Calculated properties

We ran MACE-MPA-0 (machine-learned potential) on YFe2GeSi [I4mm] (+1.5% biaxial strain parallel to (001), zero out-of-plane strain) (remark: without LO-TO splitting) and found that its highest optical phonon frequency at Γ is 316 cm⁻¹.
When chalcopyrite CuGaTe2 (uniaxial [110] strain of +1.5%) is calculated with hybrid DFT (HSE06) (remark: without LO-TO splitting), the highest optical phonon frequency at Γ is 208 cm⁻¹.
When TaNb5Ir2 [I4/mmm] is calculated with hybrid DFT (HSE06) (remark: without LO-TO splitting), the highest optical phonon frequency at Γ is 242 cm⁻¹.
We ran PET-OMAD-S (machine-learned potential) on Ge9C [R3m] (uniaxial [0001] strain of -1.6%) (remark: without LO-TO splitting) and found that its highest optical phonon frequency at Γ is 622 cm⁻¹.
When Be2Hg4TeSe5 [Cm] (-1.5% biaxial strain in the (001) plane) is calculated with DFT (r2SCAN) (remark: without LO-TO splitting), the highest optical phonon frequency at Γ is 501 cm⁻¹.
When Nb2TiMo [Cmm2] is calculated with DFT (PBEsol) (remark: without LO-TO splitting), the highest optical phonon frequency at Γ is 222 cm⁻¹.
We ran DFT (LDA) on Pb3CdTe4 [C2/m] (remark: without LO-TO splitting) and found that its highest optical phonon frequency at Γ is 114 cm⁻¹.
We ran PET-OMat-S+D3(BJ) (machine-learned potential) on InAl6Sb7 [R3m] (remark: without LO-TO splitting) and found that its highest optical phonon frequency at Γ is 329 cm⁻¹.
We ran DFT (r2SCAN) on NbPd2 [Immm] (remark: without LO-TO splitting) and found that its highest optical phonon frequency at Γ is 195 cm⁻¹.
When Pt2Cu3 [R-3m] (-2.4% (0001) biaxial strain) is calculated with SevenNet-l3i5 (machine-learned potential) (remark: without LO-TO splitting), the highest optical phonon frequency at Γ is 247 cm⁻¹.
When TiNbP2 [P-3m1] is calculated with hybrid DFT (HSE06) (remark: without LO-TO splitting), the highest optical phonon frequency at Γ is 400 cm⁻¹.
We ran MACE-MPA-0+D3(BJ) (machine-learned potential) on HfZr2S2Se4 [P3m1] (at 1.5 GPa) (remark: without LO-TO splitting) and found that its highest optical phonon frequency at Γ is 317 cm⁻¹.